Calculated properties

| compound | space group | method | mean distance from the Se site to its 2 nearest neighbours [Å] |
|---|---|---|---|
| silicon diselenide (SiSe2) | No. 15 | DFT-HSE06 | 2.288 |
| C6H18Si2Se | No. 15 | HSE06+D3 | 2.298 |
| NSe | No. 14 | rev-vdW-DF2 | 1.838 |
| CuAg2Se | No. 12 | DFT-r2SCAN | 2.449 |